An In atom (bonded to 6 O; 3.59 Å from the defect) at an O vacancy holding one H (charge +1; as H on metal; the missing O was bonded to 2 In and 1 Zn; nearest metals In at 2.1 Å, In at 2.1 Å, Zn at 2.7 Å, Zn at 3.6 Å and Zn at 3.6 Å) in amorphous InGaZnO4 of low density (5.53 g/cm³) was studied in LAK on r2SCAN geometries (remark: such values missed their lab check, which had only other elements; a learned potential made the glass), where its quadrupole coupling C_Q of ¹¹⁵In equals -159 MHz.
An In atom (bonded to 6 O; 3.93 Å from the defect) at an O vacancy (charge 0; the missing O was bonded to 2 In and 2 Ga; nearest metals Ga at 1.5 Å, Ga at 1.7 Å, In at 2.3 Å, In at 2.4 Å and Ga at 3.4 Å) in amorphous phase of In-Ga-Zn-O with 4:1:1 cation stoichiometry was studied in HSE06 on r2SCAN geometries (remark: such values missed their lab check, which had only other elements; a learned potential made the glass; the structure isn't a minimum in HSE06; the sign means little, as η is near 1), where its quadrupole coupling C_Q of ¹¹⁵In equals 224 MHz.
Within HSE06 on r2SCAN geometries, an In atom (bonded to 4 O; to 5 O without the defect; 2.25 Å from the defect) at an O vacancy (charge 0; the missing O was bonded to 3 In; nearest metals In at 1.4 Å, In at 2.1 Å, In at 2.2 Å, In at 3.2 Å and In at 3.6 Å) in amorphous In-Ga-Zn oxide (In:Ga:Zn = 10:1:1) (remark: such values missed their lab check, which had only other elements; a learned potential made the glass) is found to have a quadrupole coupling C_Q of ¹¹⁵In of -297 MHz.